Compound; Case; Functional; O-Si distance at the transition state (a bond that the reaction forms) [Å]; Si-F distance at the transition state (a bond that the reaction forms) [Å]; Si-O distance at the transition state (a bond that the reaction breaks) [Å]; F-Si distance at the transition state (a bond that the reaction breaks) [Å]; Lower bound on the transition state's imaginary frequency [cm-1]
α-cristobalite SiO2(101) with 4.9 F per nm²; ligand transfer F* + Si(CH3)3(OCH3) → OCH3* + SiF(CH3)3, which hands OCH3 to a top Si atom (originally bonded to 3 O and 1 F), 1.63 nm² cell; r²SCAN+rVV10; 1.71; 1.85; 2.08; 1.92; 133